Simulation summary

a free-standing (-201) film of 6 cation layers cut from θ (C2/m) Al2O3, indexed on a 11.8 × 2.9 × 5.6 Å cell, 2×1 cell, with 2 HF taken up on each face per 41 Å² cell by r2SCAN on r2SCAN+rVV10 geometries (remark: not checked against measurements; sensitive to the arrangement of H) → absolute difference in E_vac between the top and bottom surfaces 0.00 eV